Computed values

PdRu6Sn4 (No. 156), at 6 GPa by DFT-PBEsol -> volume per atom 16 Å^3/atom
Rb2PbSe2O8 (R-3m) by DFT-HSE06 -> elastic modulus C33 61.50 GPa, elastic modulus C44 16.90 GPa, ν_VRH 0.301, aggregate compressional wave velocity VP 3.387 km/s, polycrystalline transverse sound velocity 1.807 km/s, θD from the mean sound velocity 234.9 K
Ni2GeSi (No. 11), (001)-plane biaxial strain: -2% by PET-OMAD-S (machine-learned potential) -> strain energy per atom 7.761 meV per atom, ⟨σ∥⟩ (tension positive) -5.003 GPa
Ga3Al5P7As (No. 160), (0001)-plane biaxial strain: -1.5% by DFT-r2SCAN -> harmonic mean of the directional hole effective masses 0.390 mₑ, strain energy per atom 6.154 meV per atom, ⟨σ∥⟩ (tension positive) -3.186 GPa
Ba4Ni (No. 43), (001)-plane biaxial strain: +2% by DFT-r2SCAN -> volume per atom 53 Å^3/atom
ZrPtSSe3 (No. 6) by BEEF-vdW -> Voigt–Reuss–Hill shear modulus 12.38 GPa, E_VRH 30.83 GPa, ν_VRH 0.245
K2ScTlCl6 (R3), R3 order with 100% unlike pairs by DFT-r2SCAN -> volume per atom 32 Å^3/atom
Al7PAs4Sb2 (No. 160) by DFT-PBEsol -> E_f -0.3 eV atom⁻¹
Sr3As2O8 (R-3m) by mBJ -> me* 0.50 mₑ
HfTiTe4 (No. 74) by PET-OMat-S (machine-learned potential) (remark: doubtful: it includes the strain energy of another functional's geometry) -> E_f -0.7 eV atom⁻¹
SrTa4O11 (P6322), +2% uniaxial strain along [1-100], other dimensions held by DFT-r2SCAN (remark: doubtful) -> harmonic mean of the directional hole effective masses 1.514 mₑ
CdSnCl6 (No. 149) by DFT-PBEsol -> Voigt–Reuss–Hill shear modulus 14.24 GPa, E_VRH 37.36 GPa, elastic modulus C11 49.81 GPa, elastic modulus C12 22.26 GPa, elastic modulus C13 23.95 GPa